crystal & symmetry & case & functional & remark & result \\
\hline
ZrHfO$_{4}$ & No. 7 & Sb substitutional on Hf (Sb$_{\mathrm{Hf}}$), spin-polarized, total moment 0 μB at charge state +1 and 1 μB at charge state 0 & HISS & one charge is never the lowest (negative U); this method missed its lab check & transition level above valence band (+1/0) 4.37 eV; transition level below conduction band (+1/0) 2.12 eV \\
β-PbF2(111) & - & reaction Pb* + 2 F* + 2 H(Me2amd)(g) → Pb vacancy + Pb(Me2amd)2(g) + 2 HF(g) (Me2amd = N,N'-dimethylacetamidinate) at a top Pb atom (originally bonded to 7 F), 1.35 nm² cell & RPBE//r2SCAN+rVV10 & r2SCAN+rVV10 missed its lab check on which materials etch; may include a rearrangement of the surface; the vacancy's form may be peculiar to r2SCAN+rVV10 & overall reaction energy per atom removed 3.91 eV \\
gas-phase ion-pair formation e⁻ + Cu(nacnac)(OH2) → Cu(OH2)⁻ (as loosely held pieces) + nacnac⁺ (rearranged) + e⁻ & - & nacnac: N,N'-dimethyl-2,4-pentanediiminato & r2SCAN-D4//ωB97X-D3(BJ) & not checked against measurements & thermochemical threshold energy at 0 K 6.89 eV \\
vertically stacked bilayer of HfSSe over HfSe$_{2}$ (HfSSe ordered S-Hf-Se from below) at the midway point between AbC AcB and AbC BaC stacking & - & stacking notation starts at the bottom, capitals mark anions, common in-plane lattice imposed on the layers & optB86b-vdW & not checked against measurements & electrostatic potential step (vacuum above minus below) -18.7 mV \\
OH-terminated α-cristobalite SiO$_{2}$(101), 4.9 single SiOH/nm² & - & reaction O-Co(iPr-amd)* + H2S → O-Co(SH)* + HiPr-amd (co-reactant's ligand exchange; following O-H* + Co(iPr-amd)2 → O-Co(iPr-amd)* + HiPr-amd; the grafted Co is bonded to one O and one OH of the surface; iPr-amd = N,N'-diisopropylacetamidinato), surface supercell of 1.63 nm² & r2SCAN+rVV10 & the reference surface isn't in its lowest form; the reference surface relaxed to a lower form & zero-point correction to the activation barrier (from the adsorbed state) -0.06 eV; zero-point correction to the transition-state energy (relative to the separated reactants) 0.01 eV; zero-point correction to the adsorption energy before reaction 0.07 eV; zero-point correction to the reaction energy (from the separated reactants to the separated products) 0.15 eV \\
β-Ga$_{2}$O$_{3}$ & - & Hf–In defect pair (Hf$_{\mathrm{Ga}}$–In$_{\mathrm{Ga}}$), charge +1, on the Ga site with 6 O at 1.94 to 2.07 Å, atom: In with 6 O at 2.06 to 2.23 Å, part of the defect & r2SCAN ΔSCF & such values missed their lab check, which had only other elements & core-level In 3d binding-energy shift (relative to In on Ga's site at charge 0) 0.43 eV; initial-state part of the In 3d shift (relative to In on Ga's site at charge 0) 0.44 eV; final-state (screening) part of the In 3d shift (relative to In on Ga's site at charge 0) -0.01 eV \\
the reaction CH2CHCH* → CHCHCH* + H* on Ni/Si-terminated NiSi(010) (axes b < a < c) & - & - & optB88-vdW//rev-vdW-DF2 & the same calculation in rev-vdW-DF2 missed its lab check & activation barrier from the adsorbed reactant 1.01 eV \\
surface dissociation step CH$_{3}$C(CH$_{3}$)NCCHN* + * → CH$_{3}$C(CH$_{2}$)NCCHN* + H* on Co/Si-terminated CoSi$_{2}$(110) & - & - & rev-vdW-DF2 & this method missed its lab check & activation barrier from the adsorbed reactant 1.02 eV \\
wurtzite GaN & - & Be–vacancy defect pair (Be$_{\mathrm{Ga}}$–V$_{\mathrm{Ga}}$), ground-state configuration in each charge state & DD-r2SCAN & not checked against measurements & lowest principal value of the elastic dipole (positive if it expands the crystal) (charge -2, Fermi level at the valence band top) -7.5 eV; middle principal value of the elastic dipole (positive if it expands the crystal) (charge -2, Fermi level at the valence band top) -4.3 eV; highest principal value of the elastic dipole (positive if it expands the crystal) (charge -2, Fermi level at the valence band top) -0.1 eV \\
cassiterite (SnO$_{2}$) & - & Au substitutional on Sn (Au$_{\mathrm{Sn}}$), charge -1, spin 1, about D2h symmetry, nucleus: Sn with 6 O at 2.02 to 2.08 Å, 3.2 Å from the atom with the most spin, mean of 2 alike & DD-PBE0 on HSE06 geometries & the ground state is unsure & net spin on the atom (in its Voronoi cell) 0.002 electrons \\
C-type Y$_{2}$O$_{3}$ & - & Al–O defect pair (Al$_{\mathrm{Y}}$–O$_{\mathrm{i}}$), charge +1, spin 1/2, on the Y site with 6 O at a mean 2.28 Å, about C1 symmetry, nucleus: O with 4 Y at 2.23 to 2.33 Å, 2.78 Å from the atom with the most spin & hybrid DFT (HSE06) & this charge is never the stable one & net p spin on the atom (in its PAW sphere) 0.035 electrons \\
reaction of MoBr$_{4}$ with HCOOH to form Mo(HCOO)Br$_{3}$ and HBr in the gas phase & - & - & ωB97X-D3(BJ) & - & activation entropy at 298 K and 1 bar (from separated reactants, triplet path) -152.0 J/(mol K); zero-point contribution to the activation enthalpy (from separated reactants, triplet path) -8.2 kJ/mol \\
reactant-side complex (gas-phase ligand exchange, PtH$_{3}$F$_{3}$ + AlH$_{3}$ → PtH$_{4}$F$_{2}$ + AlH$_{2}$F) & - & total spin 1 & ωB97X-D3(BJ) & - & Pt-F distance (bond that the reaction breaks) 2.29 Å; Pt-F Mayer bond order (bond that the reaction breaks) 0.14; Al-H distance (bond that the reaction breaks) 1.80 Å; Al-H Mayer bond order (bond that the reaction breaks) 0.51; Pt-H distance (bond that the reaction forms) 4.31 Å; Pt-H Mayer bond order (bond that the reaction forms) 0.00 \\
Ge-I & - & Cr interstitial (Cr$_{\mathrm{i}}$), q = +1, 2S = 5, no scattering by free electrons or holes & PBEsol (partly with r2SCAN force constants) + T-matrix and Boltzmann transport & the same calculation in r2SCAN missed its lab check on dopants that give free carriers; leaves out scattering by the defect's spin or reorientation; the host's gap nearly or wholly closes in this functional; rough, as an atom is too loosely held to be harmonic; sensitive to a small gap between the defect's levels & threshold defect concentration (lowering the lattice thermal conductivity at 300 K by 10%) 5e+18 cm⁻³; threshold defect concentration (lowering the lattice thermal conductivity at 300 K by 50%) 1.3e+20 cm⁻³ \\
amorphous 5:1:6 indium-gallium-zinc oxide & - & O atom (bonded to 1 In, 1 Ga and 2 Zn; 3.44 Å from the defect) at an O vacancy holding two H (charge 0; as two H on metals; the missing O was bonded to 4 Zn; nearest metals Zn at 1.9 Å, Zn at 1.9 Å, Zn at 1.9 Å, Zn at 2.2 Å and Ga at 3.5 Å) & HSE06 on r2SCAN geometries & such values missed their lab check; a learned potential made the glass & quadrupole coupling C_Q of ¹⁷O -1.31 MHz \\
MoCl$_{4}$* on CO-precovered Mo(321), 7.2 CO nm⁻² & - & A = 1.11 nm² & optB88-vdW//rev-vdW-DF2 & the same calculation in rev-vdW-DF2 missed its lab check on clean surfaces; the layer rearranges into a higher form than its reference, and a lower one may exist; an adsorbed state may be short-lived; it may split as it lands & change in adsorption energy from the clean surface (positive if weaker) 2.09 eV \\